DFT results

## zinc blende ZnSe, V(Se)-H(i) pair, charge +1, atom: Se with 4 Zn at 2.37 to 2.49 Å, 4.0 Å from the defect
PBEsol ΔSCF on r2SCAN geometries results
remark: such values missed their lab check, which had only other elements
core-level Se 3d binding-energy shift (relative to the perfect crystal): 0.45 eV

## ZB GaAs, C(As)-Se(As) pair, charge 0, atom: Se with 4 Ga at 2.54 to 2.69 Å, part of the defect
r2SCAN ΔSCF results
remark: such values missed their lab check, which had only other elements; one k-point can split like atoms by about 0.3 eV
core-level Se 3d binding-energy shift (relative to Se on As's site at charge +1): -0.34 eV
initial-state part of the Se 3d shift (relative to Se on As's site at charge +1): -0.34 eV
final-state (screening) part of the Se 3d shift (relative to Se on As's site at charge +1): 0.00 eV

## molybdenite (MoS2) (P6_3/mmc), C(S)-Se(S) pair, 2H polytype, at the measured lattice, charge 0, atom: Se with 3 Mo at 2.55 Å, 1 C at 2.63 Å and 6 S at 3.22 Å, part of the defect
HSE06 ΔSCF on r2SCAN geometries results
remark: such values missed their lab check, which had only other elements
core-level Se 3d binding-energy shift (relative to Se on S's site at charge 0): 0.03 eV

## diamond cubic Si, Bi(Si)-Se(Si) pair, charge +1, atom: Se with 3 Si at 2.41 Å and 1 Bi at 3.21 Å, part of the defect
r2SCAN ΔSCF results
remark: such values missed their lab check, which had only other elements; one k-point can split like atoms by about 0.3 eV; less sure, as charge may have moved towards the hole
core-level Se 3d binding-energy shift (relative to Se on Si's site at charge 0): 0.10 eV
final-state (screening) part of the Se 3d shift (relative to Se on Si's site at charge 0): 0.13 eV